{"formula": "gas-phase reaction MoEt4 → MoEt3 + Et", "xc": "a collision-limit estimate on ωB97M-V//PBE0-D3(BJ)", "remark": "not checked against measurements", "log₁₀ of the upper-bound high-pressure-limit rate coefficient in s⁻¹ at 200 °C": -6.6, "log₁₀ of the upper-bound high-pressure-limit rate coefficient in s⁻¹ at 300 °C": -1.8, "log₁₀ of the upper-bound high-pressure-limit rate coefficient in s⁻¹ at 400 °C": 1.4}
{"formula": "amorphous InGaZnO4 with a low mass density of 5.24 g cm⁻³", "case": "O atom (of a hydroxyl; neighbours In at 2.12 Å (which has 4 O), In at 2.41 Å (6 O), In at 2.58 Å (5 O); H at 1.006 Å; 1.01 Å from the defect) at an O vacancy holding two H (charge +2; as one H on metal and a hydroxyl; the missing O was bonded to 2 Ga and 1 Zn; nearest metals Ga at 1.9 Å, Ga at 1.9 Å, Zn at 2.6 Å, In at 3.6 Å and Ga at 3.8 Å)", "xc": "LAK ΔSCF on r2SCAN geometries", "remark": "a learned potential made the glass; without the cell's charged background, about 0.2 eV higher per unit of positive charge", "ΔBE(O 1s) relative to the O mean in the defect-free film [eV]": 1.11}
{"formula": "NaCl-type MgO–BeO superlattice with (110) orientation", "case": "2/2 cation-layer sequence, zero stress, sp. gr. P1", "xc": "r2SCAN+rVV10", "remark": "not checked against measurements; the rock-salt cell is probably only metastable", "O contribution to the valence band maximum": 0.97, "relative contribution of O orbitals to the CB edge": 0.54, "relative contribution of Be orbitals to the CB edge": 0.23, "relative contribution of Mg orbitals to the CB edge": 0.23}
{"formula": "Ru(0001), with a quarter layer of O in hcp hollows (2×2)", "case": "inhibitor layer of aniline (bound by aniline → C6H6N* + ½ H2), 1.76 nm² cell", "xc": "r2SCAN+rVV10", "remark": "this method missed its lab check on layers' densities and losses", "differential reaction energy per molecule between coverages of 3.4 and 4 nm⁻² [eV]": -1.15, "differential reaction energy per molecule between coverages of 4 and 4.5 nm⁻² [eV]": 1.12}
{"formula": "dried amorphous SiO2 surface with strained, exposed Si and a free OH density of 1.4 nm⁻²", "case": "C atom (in C3H5O2; bonded to 3 H and C) of reacted EtCOOH (split into C3H5O2 (on Si) and H (on O)), 0.69 nm⁻² coverage", "xc": "r2SCAN on r2SCAN+rVV10 geometries", "remark": "one small patch, and a learned potential made the glass; the surface is metastable, as it has a lower form; other products may be lower", "Bader atomic charge q(C) in the electronic ground state [e]": -0.04, "final-state partial charge on C from Bader analysis, including the charge of the core hole [e]": -1.10, "adsorbate Bader electron gain in the core-hole state (overstates charge transfer)": 0.05}
{"formula": "ferroelectric orthorhombic HfO2", "case": "N–Al complex (N_O–Al_Hf), ground-state configuration in each charge state", "xc": "hybrid DFT (HSE06)", "remark": "the supercell may bias an open shell's anisotropy; not checked against measurements", "CTL (+1/-1) referenced to the valence band edge, cell volume changed hydrostatically by -1.5% [eV]": 2.391, "CTL (+1/-1) referenced to the valence band edge, cell volume changed hydrostatically by +1.5% [eV]": 2.440, "thermodynamic transition level ε(+1/-1) relative to the valence band maximum under -2% biaxial strain in the (001) plane [eV]": 2.348, "thermodynamic transition level ε(+1/-1) relative to the valence band maximum under +2% biaxial strain in the (001) plane [eV]": 2.455, "defect level E(+1/-1) − E_v, uniaxially stressed along [100] to -1% strain [eV]": 2.412, "defect level E(+1/-1) − E_v, uniaxially stressed along [100] to +1% strain [eV]": 2.414}
{"formula": "otherwise H-passivated Si(001)-2×1 surface", "case": "reaction AsH2* + H* → AsH* + H2(g) (elimination from an adsorbed fragment; the group's H leaves with the other site's H, and its As atom bonds to that site) at the two atoms of one dimer (Si-AsH2 and Si-H), 2.36 nm² surface cell", "xc": "transition-state theory on rev-vdW-DF2//r2SCAN+rVV10", "remark": "not checked against measurements; a structure isn't fully relaxed", "log10[k(400 °C)/s⁻¹]": -2.0, "log10[k(600 °C)/s⁻¹]": 1.9, "log10[k(800 °C)/s⁻¹]": 4.3, "log10[k(1000 °C)/s⁻¹]": 6.0}
{"formula": "hydroxylated bixbyite In2O3(111) with 3.4 bridging OH/nm²", "case": "reaction O-H* + MoO2Cl2 → O-MoO2Cl* + HCl (first ligand exchange), 1.78 nm² surface cell", "xc": "rev-vdW-DF2//r2SCAN+rVV10", "remark": "not checked against measurements; a more strongly bound state lies off this path", "adsorption energy before reaction (negative if bound) [eV]": -1.58}
{"formula": "Mo(NtBu)2(NMe2)2 adsorbed on β-Si3N4(0001) with 6.0 NH2 and 6.0 NH per nm²", "case": "coverage 0.67 per nm², intact", "xc": "RPBE-D3//r2SCAN+rVV10", "remark": "not checked against measurements", "adsorption energy (negative if bound) [eV]": -0.86}
{"formula": "bare W(110)", "case": "N atom (bonded to H and 2 C, and to W of the surface) of intact adsorbed imidazole, coverage 0.88 per nm²", "xc": "PBEsol ΔSCF on r2SCAN+rVV10 geometries", "remark": "its lab check passed, but had no case like this", "N 1s core-level binding energy relative to E_F (calibrated against one experimental peak) [eV]": 399.96}
{"formula": "Cu at the Σ17 (530)[001] STGB in bcc Mo", "case": "solute coverage of one atom per 0.87 nm²", "xc": "DFT (r2SCAN)", "remark": "not checked against measurements", "ΔE_seg,FS from substitutional bulk Mo, minimum-energy site on either fracture surface, negative if bound [eV]": -1.66}
{"formula": "reaction Ni(iPr-amd)* → Ni(CH3CH(CH3)NC(CH3)NC(CH3)CH3)* + H* on Al/Ni-terminated NiAl(110)", "case": "iPr-amd: N,N'-diisopropylacetamidinate", "xc": "r2SCAN+rVV10//rev-vdW-DF2", "remark": "the same calculation in rev-vdW-DF2 missed its lab check", "barrier height from the adsorbed reactant to the transition state [eV]": 1.29}